Calculated properties

cubic NaAg3ZrS4 (space group P-43m) by r2SCAN+rVV10 -> hole eff. mass (directional harmonic avg.) 0.747 m0
tetragonal Cs2RuO2Cl4 (space group I4/mmm) by PBEsol -> hole eff. mass (directional harmonic avg.) 3.346 m0
monoclinic Cs2K2SnGeF12 (space group C2) by PBEsol (remark: doubtful) -> hole eff. mass (directional harmonic avg.) 9.072 m0
InGaSSe (space group P2/m) by PBEsol -> hole eff. mass (directional harmonic avg.) 0.512 m0, shear modulus (VRH average) 18.18 GPa, Hill Young's modulus EH 44.59 GPa, Poisson's ratio (Hill) 0.226, polycrystalline P-wave velocity 3.129 km s⁻¹
2H-SnS2 (space group P-3m1), free-standing 2D crystal, 3L by rev-vdW-DF2 -> hole eff. mass (directional harmonic avg.) 1.956 m0
rhombohedral Ba3La4O9 (space group R3) by mBEEF (remark: doubtful) -> hole eff. mass (directional harmonic avg.) 2.469 m0
orthorhombic LiGaSeS (space group I212121) by r²SCAN -> hole eff. mass (directional harmonic avg.) 0.580 m0, median energy of optical transitions 6.517 eV, mixing energy relative to LiGaS2 and LiGaSe2 in the I-42d structure 5.092 meV atom⁻¹
CaYO2Cl (space group C2/m) by TM (remark: doubtful) -> hole eff. mass (directional harmonic avg.) 1.748 m0